First-principles data

With r2SCAN, we obtain for the (101) surface of TiNiGe (Pnma) (no spin) a vacuum work function of 4.14 eV.
With r2SCAN, we obtain for a Pd$_{2}$Ti$_{2}$La(201) slab (C2/m, #12) a vacuum work function of 3.48 eV.
With r2SCAN, we obtain for a Cd$_{7}$Zr(110) slab (Fm$\bar{3}$m, #225) a vacuum work function of 3.97 eV.
Calculations on a Pd$_{2}$Th$_{3}$Ge$_{4}$(40$\bar{1}$) slab (C2/m, #12) with r2SCAN yield a vacuum work function of 3.69 eV.
Calculations on a Cd$_{2}$AgLi$_{6}$(13$\bar{4}$1) slab (R$\bar{3}$m, #166) with r2SCAN yield a vacuum work function of 3.09 eV.
With r2SCAN, we obtain for an In$_{3}$Mn(310) slab (P4$_{2}$/mnm, #136) a vacuum work function of 4.10 eV.
Calculations on a L21 SnMnPd$_{2}$(110) slab with r2SCAN yield a vacuum work function of 4.45 eV.
With r2SCAN, we obtain for an Al$_{12}$Fe$_{7}$(101) slab (P$\bar{1}$, #2) a vacuum work function of 4.18 eV.